Within r2SCAN meta-GGA, SrGaSiH in P3m1, trigonal is found to have an energy of formation of -0.51 eV per atom.
LuInTeSe in Cm, monoclinic was studied in r2SCAN meta-GGA, where its energy of formation equals -1.24 eV per atom.
Zr$_5$Fe$_4$Rh in P4/mmm, tetragonal was studied in MACE-MPA-0 (machine-learned potential), where its energy of formation equals -0.31 eV per atom.
Within GGA-PBEsol, Mn$_3$Cr$_8$Si$_5$ in Pm$\bar{3}$m, cubic (remark: doubtful) is found to have an energy of formation of -0.16 eV per atom.
YCuBi2 in P4/nmm, no. 129 was studied in N12 (remark: doubtful: it includes the strain energy of another functional's geometry), where its energy of formation equals -0.46 eV per atom.
LaAuAl$_6$ in P4/mmm, tetragonal was studied in r2SCAN-L (remark: doubtful: it includes the strain energy of another functional's geometry), where its energy of formation equals -0.40 eV per atom.
Cd$_3$O$_2$S in Cc, monoclinic was studied in r2SCAN meta-GGA, where its energy of formation equals -1.03 eV per atom.
Within PET-MAD-S 1.6 (machine-learned potential), Cd$_2$Hg$_2$STe$_3$ in R3m, rhombohedral is found to have an energy of formation of -0.38 eV per atom.
Sr$_8$MgIn$_2$ in Immm, orthorhombic was studied in TM (remark: doubtful: it includes the strain energy of another functional's geometry), where its energy of formation equals -0.13 eV per atom.
Within DFT-LDA, La$_4$Sc in I4/mmm, tetragonal (remark: doubtful: it includes the strain energy of another functional's geometry) is found to have an energy of formation of 0.05 eV per atom.
BiSbIn$_2$O$_6$ in R3, rhombohedral was studied in r2SCAN meta-GGA, where its energy of formation equals -1.57 eV per atom.
orthorhombic bismuth metasilicate in Cmc2$_1$, orthorhombic was studied in GGA-PBEsol, where its energy of formation equals -1.94 eV per atom.
Within r2SCAN meta-GGA, Pd$_5$PtSn$_8$ in P2/m, monoclinic (remark: doubtful: it includes the strain energy of another functional's geometry) is found to have an energy of formation of -0.43 eV per atom.
MgAg$_8$Sn$_2$ in C2/m, monoclinic was studied in HSE06 hybrid DFT (remark: doubtful: it includes the strain energy of another functional's geometry), where its energy of formation equals -0.05 eV per atom.
MoW$_3$Te$_8$ in Imm2, orthorhombic was studied in DFT-LDA (remark: doubtful: it includes the strain energy of another functional's geometry), where its energy of formation equals -0.07 eV per atom.
Zr4TiIn5 in P4/mmm was studied in r2SCAN meta-GGA, where its energy of formation equals -0.40 eV per atom.
Within r2SCAN meta-GGA, a two-dimensional structure of Ni$_5$GaSe$_2$ in I4/mmm, tetragonal (number of layers: 1) (remark: doubtful: it includes the strain energy of another functional's geometry) is found to have an energy of formation of -0.35 eV per atom.
Within DFT-LDA, AgAuSn$_8$ in P2/c, monoclinic (remark: doubtful: it includes the strain energy of another functional's geometry) is found to have an energy of formation of -0.04 eV per atom.
Within PET-MAD-S 1.6 (machine-learned potential), MgIn$_2$Po$_4$ in I$\bar{4}$2m, tetragonal is found to have an energy of formation of -0.41 eV per atom.
Within r2SCAN+D3(BJ), MgHgTe2 in I-42d is found to have an energy of formation of -0.59 eV per atom.
Within MACE-MPA-0 (machine-learned potential), ScNbO4 in C2/c is found to have an energy of formation of -3.14 eV per atom.
BaCu$_2$P$_4$ in Fddd, orthorhombic was studied in r2SCAN+SOC (remark: doubtful: it includes the strain energy of another functional's geometry), where its energy of formation equals -0.58 eV per atom.
Within rSCAN, TiSi$_3$C$_4$ in P3m1, trigonal (remark: doubtful: it includes the strain energy of another functional's geometry) is found to have an energy of formation of -0.28 eV per atom.
Mg$_3$Y$_3$PdCu$_2$ in P$\bar{6}$2m, hexagonal was studied in GGA-PBEsol, where its energy of formation equals -0.34 eV per atom.
Within r2SCAN meta-GGA, PtSn$_2$ in P2$_1$/c, monoclinic is found to have an energy of formation of -0.43 eV per atom.
La$_{18}$Ir$_3$CoNi$_2$ in P$\bar{1}$, triclinic was studied in r2SCAN meta-GGA, where its energy of formation equals -0.27 eV per atom.
Within PET-OMAD-S+D3(BJ) (machine-learned potential), BaGaAlS$_4$ in P4/nbm, tetragonal is found to have an energy of formation of -1.45 eV per atom.
Within DFT-LDA, In$_3$AlAs$_2$Sb$_2$ in P3m1, trigonal (remark: doubtful: it includes the strain energy of another functional's geometry) is found to have an energy of formation of -0.13 eV per atom.
Fe$_2$Nb$_2$O$_7$ in C2/m, monoclinic was studied in GGA-PBEsol, where its energy of formation equals -1.98 eV per atom.
Within r2SCAN-L, CrRu2Pt3 in Amm2 (remark: doubtful: it includes the strain energy of another functional's geometry) is found to have an energy of formation of -0.01 eV per atom.
Within mBEEF, BaCo$_2$B$_2$ in I4/mmm, tetragonal (remark: doubtful: it includes the strain energy of another functional's geometry) is found to have an energy of formation of -0.18 eV per atom.
TiCuAg$_3$Al in Amm2, orthorhombic was studied in LAK (remark: doubtful: it includes the strain energy of another functional's geometry), where its energy of formation equals 0.13 eV per atom.